When orthorhombic Ti3VC2N2 [Cmmm, No. 65] is calculated with optB88-vdW (remark: doubtful: it includes the strain energy of another functional's geometry), the formation energy is -1.38 eV per atom. We ran MS-PBEl on cubic NaIr2 [Fd-3m, No. 227] and found that its formation energy is 0.40 eV per atom. We ran N12 on B4PBiSb2 [R3m] and found that its formation energy is 0.39 eV per atom. We ran WC on monoclinic SiN3Cl [P21/m, No. 11] (remark: doubtful: it includes the strain energy of another functional's geometry) and found that its formation energy is 0.20 eV per atom. When MnFe2Co3 [P4/mmm] is calculated with DFT-r2SCAN, the formation energy is -0.25 eV per atom. When Ni3PtAl8 [Pm-3m] is calculated with SevenNet-0 (machine-learned potential), the formation energy is -0.61 eV per atom. When trigonal SnMoS3Te [P3m1, No. 156] is calculated with DFT-PBEsol (remark: doubtful: it includes the strain energy of another functional's geometry), the formation energy is -0.40 eV per atom. We ran DFT-r2SCAN on tetragonal CaSc2In3 [P4/mmm, No. 123] and found that its formation energy is -0.53 eV per atom. When rhombohedral ordered Ga0.5Al0.5P [R3m, No. 160] is calculated with rSCAN, the formation energy is -0.64 eV per atom. We ran DFT-r2SCAN on triclinic AlPS2TeSe [P1, No. 1] (2:2 superlattice) and found that its formation energy is -0.48 eV per atom. When monoclinic Mo2WMn6Pt3 [C2/m, No. 12] is calculated with DFT-r2SCAN (remark: doubtful: it includes the strain energy of another functional's geometry), the formation energy is -0.07 eV per atom. We ran DFT-r2SCAN on SrPdP [P63/mmc] and found that its formation energy is -1.13 eV per atom. When rhombohedral ordered Sr0.5Ba0.5Se0.5Te0.5 [R3m, No. 160] is calculated with PET-OMat-S+D3(BJ) (machine-learned potential), the formation energy is -1.92 eV per atom. We ran DFT-HSE06 on Pd9Al2Cd [P-3m1] and found that its formation energy is -0.61 eV per atom. We ran HSE06+D3(BJ) on trigonal TaWS3Te [P3m1, No. 156] and found that its formation energy is -0.90 eV per atom. When V2Pt [Fmmm] is calculated with DFT-HSE06, the formation energy is -0.42 eV per atom. When monoclinic Tl3TeCl [C2/m, No. 12] is calculated with DFT-r2SCAN (remark: doubtful: it includes the strain energy of another functional's geometry), the formation energy is -0.62 eV per atom. We ran DFT-HSE06 on ZnIn2Se4 [Fd-3m] and found that its formation energy is -0.68 eV per atom. We ran WC on Ta2NbRu2Cu [P4mm] (remark: doubtful: it includes the strain energy of another functional's geometry) and found that its formation energy is -0.12 eV per atom. When TiNiGe [P4/nmm] is calculated with rSCAN, the formation energy is -0.66 eV per atom. We ran rSCAN on rhombohedral LiSiNO [R3m, No. 160] (remark: doubtful: it includes the strain energy of another functional's geometry) and found that its formation energy is -1.89 eV per atom. We ran OFR2 on orthorhombic NbSi [Pnma, No. 62] (remark: doubtful: it includes the strain energy of another functional's geometry) and found that its formation energy is -0.55 eV per atom. When hexagonal Sc3Pd2Al3Si [P-62m, No. 189] is calculated with DFT-r2SCAN, the formation energy is -0.77 eV per atom. When MgScGaO4 [Imma] is calculated with DFT (LDA) (remark: doubtful: it includes the strain energy of another functional's geometry), the formation energy is -3.10 eV per atom.